DFT results

1. orthorhombic NbPt2 in Immm, #71: DFT (r2SCAN) mean density of states in a window of roughly ±0.2 eV centred on EF 0.523 states/eV per atom, average electron speed at the Fermi level 6.428 10⁵ m/s, arithmetic mean of the Voigt and Reuss shear moduli 114.4 GPa, polycrystalline Young's modulus (Hill) 299.7 GPa, isotropic Poisson ratio (VRH) 0.310, longitudinal wave speed cL in a polycrystal 4.959 km s⁻¹
2. tetragonal Fe3Ni2 in P4/mmm, #123: DFT (r2SCAN) mean density of states in a window of roughly ±0.2 eV centred on EF 0.601 states/eV per atom, spin polarisation near the Fermi level -60.91 %, max. atomic spin moment ms 3.018 Bohr magnetons; vs expt.: Fe0.6Ni0.4 (alloy, Fm-3m): ordered moment = 2.44 μB (polycrystal, for Fe, 298 K, disordered, neutron scattering)